{"formula": "gas-phase reaction Al(iPr-amd)I2 → Al(CH3)I2 + CH3CH(CH3)NC(CH3)NCHCH3", "case": "iPr-amd: N,N'-diisopropylacetamidinate", "xc": "transition-state theory on CCSD(T)//PBE0-D3(BJ) with Lindemann falloff", "remark": "the same calculation in ωB97M-V missed its lab check on main-group rates; the saddle lies below the separated products; a bond opens before this saddle, over an unknown barrier", "log10(k_max / s⁻¹) at 300 °C in 100 Pa N2, with k_max an upper bound on the rate constant": -12.0}
{"formula": "the gas-phase reaction AlF3 → AlF2 + F", "xc": "a collision-limit estimate on PBE0-D3(BJ) with Lindemann falloff", "remark": "not checked against measurements", "log10(k_max / s⁻¹) at 300 °C in 100 Pa N2, with k_max an upper bound on the rate constant": -42.0}
{"formula": "gas-phase reaction PtF4 → PtF3 + F", "xc": "a collision-limit estimate on CCSD(T)//PBE0-D3(BJ) with Lindemann falloff", "remark": "not checked against measurements; the program warned about an electronic state; spin-orbit coupling is treated only roughly", "log10(k_max / s⁻¹) at 300 °C in 100 Pa N2, with k_max an upper bound on the rate constant": -7.5}
{"formula": "gas-phase reaction cyclo[CHCHCHCHCHCHCHCH] → cyclo[CCHCHCHCHCHCHCH] + H", "xc": "a collision-limit estimate on CCSD(T)//PBE0-D3(BJ) with Lindemann falloff", "remark": "not checked against measurements", "log10(k_max / s⁻¹) at 300 °C in 100 Pa N2, with k_max an upper bound on the rate constant": -19.8}
{"formula": "gas-phase reaction NHCHCHNH → NHCHCHN + H", "xc": "a collision-limit estimate on CCSD(T)//PBE0-D3(BJ) with Lindemann falloff", "remark": "not checked against measurements", "log10(k_max / s⁻¹) at 300 °C in 100 Pa N2, with k_max an upper bound on the rate constant": -17.6}
{"formula": "gas-phase reaction SiBr2Cl2 → SiBr2Cl + Cl", "xc": "a collision-limit estimate on CCSD(T)//PBE0-D3(BJ) with Lindemann falloff", "remark": "not checked against measurements", "log10(k_max / s⁻¹) at 300 °C in 100 Pa N2, with k_max an upper bound on the rate constant": -23.3}
{"formula": "gas-phase reaction Sc(Me-amd)3 → Sc(CH3NC(CH3)NCH2)(Me-amd)2 + H", "case": "Me-amd: N,N'-dimethylacetamidinate", "xc": "a collision-limit estimate on ωB97M(2)//PBE0-D3(BJ) with Lindemann falloff", "remark": "not checked against measurements", "log10(k_max / s⁻¹) at 300 °C in 100 Pa N2, with k_max an upper bound on the rate constant": -16.7}
{"formula": "gas-phase reaction Ir(acac)(cod) → Ir(acac) + cod", "case": "acac: acetylacetonate, cod: 1,5-cyclooctadiene", "xc": "a collision-limit estimate on r2SCAN-D4//PBE0-D3(BJ) with Lindemann falloff", "remark": "not checked against measurements", "log10(k_max / s⁻¹) at 300 °C in 100 Pa N2, with k_max an upper bound on the rate constant": -24.2}
{"formula": "gas-phase reaction Al(Me-amd)Cl2 → Al(Me-amd)Cl + Cl", "case": "Me-amd: N,N'-dimethylacetamidinate", "xc": "a collision-limit estimate on ωB97M(2)//PBE0-D3(BJ) with Lindemann falloff", "remark": "not checked against measurements", "log10(k_max / s⁻¹) at 300 °C in 100 Pa N2, with k_max an upper bound on the rate constant": -30.0}
{"formula": "gas-phase reaction Al(CH3O)(CH3)2 → Al(CH3)2 + CH3O", "xc": "a collision-limit estimate on CCSD(T)//PBE0-D3(BJ) with Lindemann falloff", "remark": "not checked against measurements", "log10(k_max / s⁻¹) at 300 °C in 100 Pa N2, with k_max an upper bound on the rate constant": -26.8}
{"formula": "the gas-phase reaction MoOBr → MoO + Br", "xc": "a collision-limit estimate on ωB97M(2)//PBE0-D3(BJ) with Lindemann falloff", "remark": "not checked against measurements", "log10(k_max / s⁻¹) at 300 °C in 100 Pa N2, with k_max an upper bound on the rate constant": -27.4}
{"formula": "gas-phase reaction CH2CHCHCHCCH → CH2CCHCHCCH + H", "xc": "a collision-limit estimate on ωB97M-V//PBE0-D3(BJ) with Lindemann falloff", "remark": "not checked against measurements", "log10(k_max / s⁻¹) at 300 °C in 100 Pa N2, with k_max an upper bound on the rate constant": -18.8}
{"formula": "gas-phase reaction CH3CH(CH3)CH3 → CH3CHCH3 + CH3", "xc": "a collision-limit estimate on ωB97M(2)//PBE0-D3(BJ) with Lindemann falloff", "remark": "not checked against measurements", "log10(k_max / s⁻¹) at 300 °C in 100 Pa N2, with k_max an upper bound on the rate constant": -14.2}
{"formula": "gas-phase reaction BH2I → BH2 + I", "xc": "a collision-limit estimate on r2SCAN-D4//PBE0-D3(BJ) with Lindemann falloff", "remark": "not checked against measurements", "log10(k_max / s⁻¹) at 300 °C in 100 Pa N2, with k_max an upper bound on the rate constant": -20.3}
{"formula": "gas-phase reaction WCl3 → WCl2 + Cl", "xc": "a collision-limit estimate on PBE0-D3(BJ) with Lindemann falloff", "remark": "not checked against measurements; a ground state's spin is unsure", "log10(k_max / s⁻¹) at 300 °C in 100 Pa N2, with k_max an upper bound on the rate constant": -25.0}
{"formula": "gas-phase reaction Si2H6 → SiH4 + SiH2", "xc": "transition-state theory on r2SCAN-D4//ωB97M-V with Lindemann falloff", "remark": "the same calculation in ωB97M-V missed its lab check on main-group rates; the saddle lies below the separated products", "log10(k_max / s⁻¹) at 300 °C in 100 Pa N2, with k_max an upper bound on the rate constant": -6.1}
{"formula": "gas-phase reaction cyclo[CH2CH2CH2CH2CHCH] → cyclo[CH2CH2CH2CHCHCH] + H", "xc": "a collision-limit estimate on PBE0-D3(BJ) with Lindemann falloff", "remark": "not checked against measurements", "log10(k_max / s⁻¹) at 300 °C in 100 Pa N2, with k_max an upper bound on the rate constant": -13.1}
{"formula": "gas-phase reaction Al(EtCp)(CH3)2 → Al(CH3)2 + EtCp", "xc": "a collision-limit estimate on ωB97M-V//PBE0-D3(BJ) with Lindemann falloff", "remark": "not checked against measurements", "log10(k_max / s⁻¹) at 300 °C in 100 Pa N2, with k_max an upper bound on the rate constant": -11.3}
{"formula": "the gas-phase reaction Al(dmap)I2 → AlI2 + dmap", "case": "dmap: 1-dimethylamino-2-propoxide", "xc": "a collision-limit estimate on ωB97M(2)//PBE0-D3(BJ) with Lindemann falloff", "remark": "not checked against measurements", "log10(k_max / s⁻¹) at 300 °C in 100 Pa N2, with k_max an upper bound on the rate constant": -32.5}
{"formula": "gas-phase reaction Al(MeCp)Cl2 → AlCl2 + MeCp", "xc": "a collision-limit estimate on ωB97M(2)//PBE0-D3(BJ) with Lindemann falloff", "remark": "not checked against measurements", "log10(k_max / s⁻¹) at 300 °C in 100 Pa N2, with k_max an upper bound on the rate constant": -10.9}
{"formula": "gas-phase reaction IrF6 → IrF5 + F", "xc": "a collision-limit estimate on CCSD(T)//PBE0-D3(BJ) with Lindemann falloff", "remark": "not checked against measurements", "log10(k_max / s⁻¹) at 300 °C in 100 Pa N2, with k_max an upper bound on the rate constant": -8.0}
{"formula": "gas-phase reaction Al(CH3CH(CH2)CH3)2(hfac) → Al(CH3CH(CH2)CH3)(hfac) + CH3CH(CH2)CH3", "case": "hfac: hexafluoroacetylacetonate", "xc": "a collision-limit estimate on ωB97M-V//PBE0-D3(BJ) with Lindemann falloff", "remark": "not checked against measurements", "log10(k_max / s⁻¹) at 300 °C in 100 Pa N2, with k_max an upper bound on the rate constant": -0.8}
{"formula": "gas-phase reaction MoO2Cl2 → MoO2Cl + Cl", "xc": "a collision-limit estimate on r2SCAN-D4//PBE0-D3(BJ) with Lindemann falloff", "remark": "not checked against measurements", "log10(k_max / s⁻¹) at 300 °C in 100 Pa N2, with k_max an upper bound on the rate constant": -22.7}
{"formula": "gas-phase reaction Ti(C6H6)2 → Ti(C6H6) + C6H6", "xc": "a collision-limit estimate on ωB97M-V//PBE0-D3(BJ) with Lindemann falloff", "remark": "not checked against measurements; unsure, as CCSD(T) disagrees; a ground state's spin is unsure; the products need a change of spin", "log10(k_max / s⁻¹) at 300 °C in 100 Pa N2, with k_max an upper bound on the rate constant": -5.3}
{"formula": "the gas-phase reaction RuH2(PF3)4 → RuH(PF3)4 + H", "xc": "a collision-limit estimate on r2SCAN-D4//PBE0-D3(BJ) with Lindemann falloff", "remark": "not checked against measurements", "log10(k_max / s⁻¹) at 300 °C in 100 Pa N2, with k_max an upper bound on the rate constant": -11.4}
{"formula": "gas-phase reaction SiCl3CH3 → SiCl2CH3 + Cl", "xc": "a collision-limit estimate on PBE0-D3(BJ) with Lindemann falloff", "remark": "not checked against measurements", "log10(k_max / s⁻¹) at 300 °C in 100 Pa N2, with k_max an upper bound on the rate constant": -23.9}
{"formula": "gas-phase reaction WOCl3 → WOCl2 + Cl", "xc": "a collision-limit estimate on CCSD(T)//PBE0-D3(BJ) with Lindemann falloff", "remark": "not checked against measurements; a ground state's spin is unsure", "log10(k_max / s⁻¹) at 300 °C in 100 Pa N2, with k_max an upper bound on the rate constant": -16.3}
{"formula": "gas-phase reaction AlH2(CH3) → AlH2 + CH3", "xc": "a collision-limit estimate on ωB97M-V//PBE0-D3(BJ) with Lindemann falloff", "remark": "not checked against measurements", "log10(k_max / s⁻¹) at 300 °C in 100 Pa N2, with k_max an upper bound on the rate constant": -15.5}
{"formula": "the gas-phase reaction MoCl5 → MoCl4 + Cl", "xc": "a collision-limit estimate on PBE0-D3(BJ) with Lindemann falloff", "remark": "not checked against measurements", "log10(k_max / s⁻¹) at 300 °C in 100 Pa N2, with k_max an upper bound on the rate constant": -0.8}
{"formula": "the gas-phase reaction Ti(N(CH3)2)3Cp → Ti(N(CH3)2)2Cp + N(CH3)2", "xc": "a collision-limit estimate on ωB97M(2)//PBE0-D3(BJ) with Lindemann falloff", "remark": "not checked against measurements", "log10(k_max / s⁻¹) at 300 °C in 100 Pa N2, with k_max an upper bound on the rate constant": -6.2}
{"formula": "gas-phase reaction Zn(C2H5)Cl → ZnCl + C2H5", "xc": "a collision-limit estimate on r2SCAN-D4//PBE0-D3(BJ) with Lindemann falloff", "remark": "not checked against measurements", "log10(k_max / s⁻¹) at 300 °C in 100 Pa N2, with k_max an upper bound on the rate constant": -6.7}
{"formula": "the gas-phase reaction Al(N(CH3)2)2(CH3) → Al(N(CH3)2)(CH3N)(CH3) + CH3", "xc": "a collision-limit estimate on ωB97M(2)//PBE0-D3(BJ) with Lindemann falloff", "remark": "not checked against measurements", "log10(k_max / s⁻¹) at 300 °C in 100 Pa N2, with k_max an upper bound on the rate constant": -13.7}